With DFT-PBEsol, we obtain for a neutral cobalt-on-iron antisite (site 1 of 6) in CoFe14Ni (Cmmm) (32-atom supercell, referenced to the pure elements) an E_form of -0.1 eV.
Calculations on the neutral fluorine interstitial in Cd6STe5 (P3m1) (36-atom supercell, referenced to the pure elements) with TM (remark: doubtful: it includes the strain energy of another functional's geometry) yield an E_form of -2.2 eV.
Calculations on a neutral Al vacancy (site 5 of 5) in In2Al5P5As2 (R3m) (42-atom cell, from the pure elements) with DFT-r2SCAN yield an E_form of 5.3 eV.
Calculations on a neutral Ta-on-Fe antisite in Ta4FeCo (I422) (24-atom cell, from the pure elements) with DFT-r2SCAN yield an E_form of 1.9 eV.
With PET-OMAD-S (machine-learned potential), we obtain for a neutral Ga vacancy (8-fold site) in Ca2Au4AgGa3 (P-4m2) (30-atom cell, from the pure elements) an E_form of 1.4 eV.
Calculations on a neutral phosphorus-on-antimony antisite (site 2 of 4) in Al2GaPSb2 (P1) (24-atom supercell, referenced to the pure elements) with WC (remark: doubtful: it includes the strain energy of another functional's geometry) yield an E_form of -0.7 eV.
With PET-OMat-S (machine-learned potential), we obtain for the neutral boron interstitial in C5HfTa5 (C2/m) (33-atom supercell, referenced to the pure elements) an E_form of -0.9 eV.
With DFT-PBEsol, we obtain for the neutral carbon interstitial in Ga9YZr2 (P4/mmm) (24-atom supercell, referenced to the pure elements) an E_form of 2.0 eV.
Calculations on a neutral selenium monovacancy (site 3 of 3) in Cd2Hg2SSe3 (Pm) (32-atom supercell, referenced to the pure elements) with DFT-r2SCAN yield an E_form of 2.1 eV.
With DFT (LDA), we obtain for a neutral Al vacancy (10-fold site) in YAg6Al4 (P-6m2) (33-atom cell, from the pure elements) (remark: doubtful: it includes the strain energy of another functional's geometry) an E_form of 1.7 eV.
Calculations on a neutral H interstitial in Fe3Pt2Ni3 (P4mm) (32-atom cell, from the pure elements) with DFT-PBEsol yield an E_form of -0.2 eV.
Calculations on a neutral gallium-on-platinum antisite in GaIn8Pt3 (Pm-3m) (24-atom supercell, referenced to the pure elements) with DFT-HSE06 (remark: doubtful: it includes the strain energy of another functional's geometry) yield an E_form of 2.0 eV.
With DFT-PBEsol, we obtain for a neutral silicon-on-palladium antisite in AsBa2Pd6Si (R-3m) (30-atom supercell, referenced to the pure elements) an E_form of 0.8 eV.
With DFT-PBEsol, we obtain for a neutral germanium monovacancy in ordered Si0.5Ge0.125Sn0.375 (Amm2) (32-atom supercell, referenced to the pure elements) an E_form of 1.6 eV.
With OFR2, we obtain for a neutral zinc-on-gold antisite in AuNi2Zn (P4/mmm) (32-atom supercell, referenced to the pure elements) (remark: doubtful: it includes the strain energy of another functional's geometry) an E_form of -0.4 eV.
With DFT-r2SCAN, we obtain for a neutral indium-on-ruthenium antisite (next to 6 In and 3 La) in InLaRu (P31m) (27-atom supercell, referenced to the pure elements) an E_form of -0.4 eV.